Within r²SCAN+rVV10, a (211)-oriented Rb2SbBr5 surface [#107] is found to have a surface energy of 0.20 J/m2. Within r²SCAN, the (121) facet of hafnium germanide (HfGe) [#71] is found to have a surface energy of 1.38 J/m2. Within r²SCAN, the (010) facet of ZrFe15Pt40 intermetallic [#1] is found to have a surface energy of 2.08 J/m2. The (101) facet of MnAu intermetallic [#123] was studied in r²SCAN, where its surface energy equals 1.21 J/m2. The (111) surface of Au7Sb [Fm-3m] was studied in r²SCAN, where its surface energy equals 0.67 J/m2. Within r²SCAN+rVV10, the (01-12) facet of dysprosium indium selenide (Dy3InSe2) [#164] is found to have a surface energy of 0.82 J/m2. Within r²SCAN+rVV10, a (012)-oriented alpha-ZnK2Br4 surface is found to have a surface energy of 0.23 J/m2. The (013) facet of zinc gallium aluminum oxide (ZnGaAlO4) [#74] was studied in r²SCAN (remark: may be polar), where its surface energy equals 1.73 J/m2. Within r²SCAN, the (103) facet of lanthanum oxide (La2O) [#123] is found to have a surface energy of 0.84 J/m2. The (103) surface of HfNi2 [I4/mmm] (no spin) was studied in r²SCAN, where its surface energy equals 2.13 J/m2. a (010)-oriented CuGeAsSe surface [#31] was studied in r²SCAN, where its surface energy equals 0.46 J/m2. Within r²SCAN, a (031)-oriented InZnGeAs3 surface [#20] is found to have a surface energy of 0.66 J/m2. Within r²SCAN+U+rVV10, the (110) facet of rubidium lithium molybdenum chloride (Rb2LiMoCl6) [#225] is found to have a surface energy of 0.34 J/m2. Within r²SCAN, a (10-14)-oriented ilmenite-type TiCdO3 surface is found to have a surface energy of 0.92 J/m2. Within r²SCAN, the (100) facet of Y2Pt3In5 intermetallic [#36] is found to have a surface energy of 1.17 J/m2. The (010) surface of TiTe5 [Cmcm] was studied in optB86b-vdW, where its surface energy equals 0.17 J/m2. Within r²SCAN+rVV10, the (112) facet of silver magnesium gallium telluride (AgMgGaTe3) [#8] is found to have a surface energy of 0.42 J/m2. Within r²SCAN+rVV10, the (001) surface of AgIn3As2Te2 [P-4m2] is found to have a surface energy of 0.32 J/m2. Within r²SCAN, the (20-21) facet of tantalum gallium carbide (Ta3GaC2) [#194] is found to have a surface energy of 2.33 J/m2. a (001)-oriented MgSe2O5 surface [#60] was studied in r²SCAN, where its surface energy equals 0.31 J/m2. a (01-15)-oriented ordered Ga0.5Al0.5Sb surface [#160] was studied in r²SCAN+rVV10 (remark: may be polar), where its surface energy equals 0.90 J/m2. Within r²SCAN, the (10-10) facet of Hf5Ir3 intermetallic [#178] is found to have a surface energy of 2.12 J/m2. Within r²SCAN+rVV10, a (203)-oriented SnIn5Sb3Te surface [#1] is found to have a surface energy of 0.53 J/m2. Within r²SCAN+rVV10, the (01-15) facet of bismuth selenide (Bi3Se2) [#166] is found to have a surface energy of 0.35 J/m2. Within r²SCAN, a (010)-oriented CdAg2SiSe2S2 surface [#7] is found to have a surface energy of 0.24 J/m2. a (0001)-oriented μ-Ni6Nb7 surface (no spin) was studied in GGA-PBEsol, where its surface energy equals 2.50 J/m2. Within r²SCAN+rVV10, the (211) facet of barium zinc nitride (Ba2ZnN2) [#139] is found to have a surface energy of 0.63 J/m2. a (101)-oriented Cr2ThGe2C surface [#123] was studied in r²SCAN+rVV10, where its surface energy equals 1.69 J/m2. Within r²SCAN+rVV10, the (010) surface of ReO2F3 [Cmce] is found to have a surface energy of 0.11 J/m2. The (111) facet of iron cobalt germanide (FeCoGe4) [#65] was studied in r²SCAN, where its surface energy equals 1.16 J/m2. Within r²SCAN, the (110) facet of Hf2Pd2In intermetallic [#127] is found to have a surface energy of 1.74 J/m2. Within r²SCAN+rVV10, the (100) facet of scandium aluminum nitride (Sc3AlN) [#221] is found to have a surface energy of 1.68 J/m2.